DFT results

| Compound | Space group | Case | Theory | Remark | Fermi contact term for ⁶⁹Ga [MHz] | b(⁶⁹Ga) (axial hf term, A∥ = a + 2b) [MHz] |
|---|---|---|---|---|---|---|
| zinc-blende GaP | F-43m | Cd on Ga's site next to interstitial H, charge -1, spin 1/2, about C3v symmetry, nucleus: Ga with 4 P at 2.36 to 2.37 Å, 2.97 Å from the atom with the most spin, mean of 3 alike | DD-PBE0 on HSE06 geometries | this charge is never the stable one; the isotropic part lacks core polarization | 36.9 | 0.19 |
| wurtzite GaN | P63mc | Li on Ga's site next to O on N's site, charge +1, spin 1, about C1 symmetry, nucleus: Ga with 4 N at 1.93 to 1.95 Å, 1.95 Å from the atom with the most spin, the 3rd highest in isotropic coupling's size of 3 such | DD-PBE0 on HSE06 geometries | the isotropic part lacks core polarization | -48.5 | 1.13 |
| beta-Ga2O3 | C2/m | Al on Ga's site next to Zn on Ga's site, charge +1, spin 1, on the Ga site with 4 O at a mean 1.84 Å and the Ga site with 6 O at a mean 2.00 Å, about C1 symmetry, nucleus: Ga with 4 O at 1.81 to 1.91 Å, 4.82 Å from the atom with the most spin | HSE06 hybrid DFT | the isotropic part lacks core polarization | -31.2 | 0.42 |
| zinc-blende GaAs | F-43m | Mg on Ga's site next to a vacancy of As, charge +1, spin 1/2, about C3v symmetry, nucleus: Ga with 4 As at 2.46 to 2.48 Å, 3.82 Å from the atom with the most spin, mean of 6 alike | r²SCAN on HSE06 geometries | this charge is never the stable one; not fully relaxed; the isotropic part lacks core polarization; in a test radical the isotropic part was over 25% off the all-electron value | 34.0 | 2.03 |
| wurtzite AlN | P63mc | Ca on Al's site next to Ga on Al's site, charge +1, spin 1, about C1 symmetry, nucleus: Ga with 4 N at 1.92 to 1.95 Å, part of the defect, 1.95 Å from the atom with the most spin | r²SCAN on HSE06 geometries | the isotropic part lacks core polarization; in a test radical the isotropic part was over 25% off the all-electron value | -41.9 | 1.37 |